First-principles data

RuPtAs6 in C2/m by r²SCAN -> per-atom electron population of the occupied Ru(4d) states 7.4, E_F-referenced center of mass of the occupied Ru 4d partial DOS -2.84 eV, per-atom electron population of the occupied Pt(5d) states 8.7, E_F-referenced center of mass of the occupied Pt 5d partial DOS -4.89 eV, per-atom electron population of the occupied As(4s) states 1.7, E_F-referenced center of mass of the occupied As 4s partial DOS -11.65 eV
C16H14BN6Tl in P21 by r²SCAN+rVV10 -> shear modulus μ 3.7 GPa, elastic modulus 10.1 GPa, Poisson's ratio ν 0.37, calculated density 2.14 g cm⁻³, bulk modulus −V(∂P/∂V) 12.7 GPa, elastic anisotropy index Aᵁ 3.4